First-principles data

Calculations on an O atom (bonded to 1 In, 1 Ga and 1 Zn; 3.07 Å from the defect) at interstitial H (charge +1; as a hydroxyl; nearest metals Ga at 2.3 Å, Zn at 2.3 Å, Zn at 2.7 Å, Ga at 2.8 Å and In at 3.0 Å) in amorphous InGaZnO4 of low density (5.53 g/cm³) with r2SCAN (remark: such values missed their lab check; a learned potential made the glass) yield a ¹⁷O quadrupole coupling constant (C_Q) of 5.61 MHz and an electric field gradient asymmetry parameter of 0.75.
Calculations on an O atom (bonded to 2 In and 2 Ga; 2.83 Å from the defect) at interstitial H (charge -1; as H on metal; nearest metals Ga at 1.7 Å, In at 2.3 Å, Ga at 2.9 Å, Ga at 3.2 Å and In at 3.3 Å) in amorphous In-Ga oxide (In:Ga = 3:1) with HSE06 on r2SCAN geometries (remark: such values missed their lab check; a learned potential made the glass; usually not the lowest form at this charge) yield a ¹⁷O quadrupole coupling constant (C_Q) of 4.13 MHz.
With r2SCAN, we obtain for an O atom (bonded to 2 Ga and 1 Zn; 2.85 Å from the defect) at interstitial H (charge -1; as H on metal; nearest metals Zn at 1.7 Å, Zn at 1.7 Å, Ga at 2.5 Å, Ga at 3.1 Å and Ga at 3.3 Å) in amorphous gallium-zinc oxide (2:1 Ga:Zn) (remark: such values missed their lab check; a learned potential made the glass; usually not the lowest form at this charge; includes a lasting rearrangement of the glass) a ¹⁷O quadrupole coupling constant (C_Q) of 5.73 MHz and an electric field gradient asymmetry parameter of 0.41.
With r2SCAN, we obtain for an O atom (bonded to 2 In and 1 Ga; 2.99 Å from the defect) at an O vacancy with one H 3.2 Å away (charge -1; as H on metal; the missing O was bonded to 1 In, 1 Ga and 1 Zn; the metals nearest to the vacant site are In at 1.7 Å, In at 2.0 Å, In at 2.3 Å, Zn at 2.3 Å and Zn at 3.7 Å) in In-Ga-Zn oxide (amorphous, 5:1:6 metal atomic ratio) (remark: such values missed their lab check; a learned potential made the glass; the structure isn't a minimum in HSE06; metals trap two of the electrons, and in HSE06 such forms are almost never as stable as charge +1) a ¹⁷O quadrupole coupling constant (C_Q) of -4.33 MHz and an electric field gradient asymmetry parameter of 0.78.